DFT results

Compound  Space group  Case  Method  Result
NbPdS$_{2}$  P$\bar{6}$m2, hexagonal  -  DFT (r2SCAN)  ρλ figure of merit for basal-plane transport 16.67 10⁻¹⁶ Ω m²; bulk resistivity × MFP, c direction 23.19 10⁻¹⁶ Ω m²
Mo  Im-3m  -0.8% biaxial strain in the (111) plane  DFT-PBEsol  ρλ figure of merit for basal-plane transport 5.758 10⁻¹⁶ Ω m²; bulk resistivity × MFP, c direction 5.825 10⁻¹⁶ Ω m²; strain energy 2.807 meV atom⁻¹; avg. in-plane stress (+ = tension) -3.450 GPa
HfNb2Al  P4/mmm  on the lattice of TaNb2Al  DFT (r2SCAN)  ρλ figure of merit for basal-plane transport 11.31 10⁻¹⁶ Ω m²; bulk resistivity × MFP, c direction 8.865 10⁻¹⁶ Ω m²
rock-salt TiC  Fm-3m  +1.5% uniaxial strain along [001], other dimensions held  AM05  ρλ figure of merit for basal-plane transport 23.46 10⁻¹⁶ Ω m²; bulk resistivity × MFP, c direction 23.00 10⁻¹⁶ Ω m²; strain energy 3.469 meV atom⁻¹; uniaxial stress σ (positive in tension) 7.562 GPa
Zr$_{2}$ZnGa  P4/mmm, tetragonal  -  DFT (r2SCAN)  ρλ figure of merit for basal-plane transport 9.250 10⁻¹⁶ Ω m²; bulk resistivity × MFP, c direction 28.95 10⁻¹⁶ Ω m²
LaSiAl3  I4mm  -  DFT-PBEsol  ρλ figure of merit for basal-plane transport 16.87 10⁻¹⁶ Ω m²; bulk resistivity × MFP, c direction 11.20 10⁻¹⁶ Ω m²; polycrystalline Poisson's ratio ν (Hill average) 0.330; isotropic aggregate V$_{P}$ 5.412 km s⁻¹; shear sound speed (polycrystalline) 2.727 km s⁻¹; Debye temperature from elastic constants 336.8 K
TaHfCN  R3m, rhombohedral  -  DFT (r2SCAN)  ρλ figure of merit for basal-plane transport 7.696 10⁻¹⁶ Ω m²; bulk resistivity × MFP, c direction 14.44 10⁻¹⁶ Ω m²
NiAs-type niobium(II) sulfide  P6$_{3}$/mmc, hexagonal  started as NiAs type  DFT-PBEsol  ρλ figure of merit for basal-plane transport 7.740 10⁻¹⁶ Ω m²; bulk resistivity × MFP, c direction 7.660 10⁻¹⁶ Ω m²
SrMg$_{2}$InZn  I4mm, tetragonal  -  DFT-PBEsol  ρλ figure of merit for basal-plane transport 10.13 10⁻¹⁶ Ω m²; bulk resistivity × MFP, c direction 12.19 10⁻¹⁶ Ω m²; polycrystalline Poisson's ratio ν (Hill average) 0.348
HfNbMo$_{3}$  R3m, rhombohedral  -  DFT-PBEsol  ρλ figure of merit for basal-plane transport 7.691 10⁻¹⁶ Ω m²; bulk resistivity × MFP, c direction 10.30 10⁻¹⁶ Ω m²; polycrystalline Poisson's ratio ν (Hill average) 0.328; isotropic aggregate V$_{P}$ 5.410 km s⁻¹; shear sound speed (polycrystalline) 2.735 km s⁻¹; Debye temperature from elastic constants 357.9 K
YPt$_{3}$B$_{2}$  P6/mmm, hexagonal  -  DFT-PBEsol  ρλ figure of merit for basal-plane transport 13.75 10⁻¹⁶ Ω m²; bulk resistivity × MFP, c direction 5.288 10⁻¹⁶ Ω m²; polycrystalline Poisson's ratio ν (Hill average) 0.316; isotropic aggregate V$_{P}$ 5.064 km s⁻¹; shear sound speed (polycrystalline) 2.628 km s⁻¹; Debye temperature from elastic constants 364.9 K
PtNiAl2  I-4m2  -  optB86b-vdW  ρλ figure of merit for basal-plane transport 11.62 10⁻¹⁶ Ω m²; bulk resistivity × MFP, c direction 21.32 10⁻¹⁶ Ω m²; ΔE relative to Fm$\bar{3}$m 45.29 meV atom⁻¹
MgZr4Cu  P4/mmm  -  DFT-PBEsol  ρλ figure of merit for basal-plane transport 15.74 10⁻¹⁶ Ω m²; bulk resistivity × MFP, c direction 43.68 10⁻¹⁶ Ω m²; polycrystalline Poisson's ratio ν (Hill average) 0.304; isotropic aggregate V$_{P}$ 4.666 km s⁻¹; shear sound speed (polycrystalline) 2.474 km s⁻¹; Debye temperature from elastic constants 300.6 K
Lu$_{2}$NS  R3m, rhombohedral  on the lattice of Sc2NS  DFT (r2SCAN)  ρλ figure of merit for basal-plane transport 12.42 10⁻¹⁶ Ω m²; bulk resistivity × MFP, c direction 44.09 10⁻¹⁶ Ω m²
tetragonal SrCuO$_{2}$  -  -  DFT (r2SCAN)  ρλ figure of merit for basal-plane transport 13.69 10⁻¹⁶ Ω m²; bulk resistivity × MFP, c direction 2181 10⁻¹⁶ Ω m²
HfCuAg  I4mm  on the lattice of HfAuAg  DFT-PBEsol  ρλ figure of merit for basal-plane transport 17.61 10⁻¹⁶ Ω m²; bulk resistivity × MFP, c direction 46.96 10⁻¹⁶ Ω m²
TaAgZn$_{2}$  P4mm, tetragonal  on the lattice of TaCuZn2  DFT-PBEsol  ρλ figure of merit for basal-plane transport 10.50 10⁻¹⁶ Ω m²; bulk resistivity × MFP, c direction 18.97 10⁻¹⁶ Ω m²
MgLaPd$_{2}$Ga  I$\bar{4}$m2, tetragonal  -  DFT-PBEsol  ρλ figure of merit for basal-plane transport 11.16 10⁻¹⁶ Ω m²; bulk resistivity × MFP, c direction 18.40 10⁻¹⁶ Ω m²; polycrystalline Poisson's ratio ν (Hill average) 0.401; isotropic aggregate V$_{P}$ 3.968 km s⁻¹; shear sound speed (polycrystalline) 1.617 km s⁻¹; Debye temperature from elastic constants 201.0 K
LaYZn2In2  P-3m1  -  DFT-PBEsol  ρλ figure of merit for basal-plane transport 15.55 10⁻¹⁶ Ω m²; bulk resistivity × MFP, c direction 26.95 10⁻¹⁶ Ω m²; polycrystalline Poisson's ratio ν (Hill average) 0.228; isotropic aggregate V$_{P}$ 4.266 km s⁻¹; shear sound speed (polycrystalline) 2.531 km s⁻¹; Debye temperature from elastic constants 291.8 K
body-centered cubic elemental sodium  -  -2.25% biaxial strain in the (111) plane, other dimensions held  DFT (r2SCAN)  ρλ figure of merit for basal-plane transport 13.87 10⁻¹⁶ Ω m²; bulk resistivity × MFP, c direction 13.88 10⁻¹⁶ Ω m²; strain energy 2.083 meV atom⁻¹; avg. in-plane stress (+ = tension) -0.438 GPa
RhNiSb  P4/nmm, tetragonal  -  DFT-PBEsol  ρλ figure of merit for basal-plane transport 27.89 10⁻¹⁶ Ω m²; bulk resistivity × MFP, c direction 39.17 10⁻¹⁶ Ω m²; polycrystalline Poisson's ratio ν (Hill average) 0.383; isotropic aggregate V$_{P}$ 4.889 km s⁻¹; shear sound speed (polycrystalline) 2.129 km s⁻¹; Debye temperature from elastic constants 290.0 K
TiWCu  P4/nmm, tetragonal  -  DFT-PBEsol  ρλ figure of merit for basal-plane transport 9.595 10⁻¹⁶ Ω m²; bulk resistivity × MFP, c direction 16.83 10⁻¹⁶ Ω m²; polycrystalline Poisson's ratio ν (Hill average) 0.298; isotropic aggregate V$_{P}$ 5.297 km s⁻¹; shear sound speed (polycrystalline) 2.841 km s⁻¹; Debye temperature from elastic constants 389.0 K
Pt3Zn  P-6m2  -  DFT (r2SCAN)  ρλ figure of merit for basal-plane transport 5.641 10⁻¹⁶ Ω m²; bulk resistivity × MFP, c direction 10.63 10⁻¹⁶ Ω m²
TiTaC  R3m, rhombohedral  -  DFT (r2SCAN)  ρλ figure of merit for basal-plane transport 11.77 10⁻¹⁶ Ω m²; bulk resistivity × MFP, c direction 7.704 10⁻¹⁶ Ω m²